formula  symmetry  method  calculated band gap [eV]
Ga₂InN₅Sc₂  #12  DFT-LDA  1.84